Calculated properties

Crystal	Space group	Functional	Result
B3N2Sb	No. 155	rev-vdW-DF2	bulk modulus B_0 53 GPa
Ga2AlSb3	No. 119	evGW0@r2SCAN	calculated direct gap E_g,dir 1.296 eV
InGa3PSb3	Cm	OFR2	electronic density of states near the Fermi level (within about 0.2 eV) 0.393 states/eV per atom
MgYNO	Pmc21	DD-r2SCANH	calculated energy band gap 3.39 eV